Simulation summary

According to r2SCAN, α-Ga$_{2}$O$_{3}$ (R-3c) doped with W on 3.12% of the Ga sites (1.3×10²¹ cm⁻³) (dopants neutral and periodically arranged, cell fixed at undoped r2SCAN, Wyckoff site symmetry 3, no SOC) (remark: not checked against measurements; one dopant per cell can't show mixed charge states) has a number of free carriers per dopant in the host's bands of 0.00.
According to TASK on r2SCAN geometries, MgZnO$_{2}$ (Pmc21) with 6.25% of the Mg sites occupied by Sn (1.3×10²¹ cm⁻³) (ordered alloy supercell, periodic charge-neutral doping, pristine r2SCAN lattice constants, SOC not included) (remark: not checked against measurements; one dopant per cell can't show mixed charge states) has a number of free carriers per dopant in the host's bands of 0.00.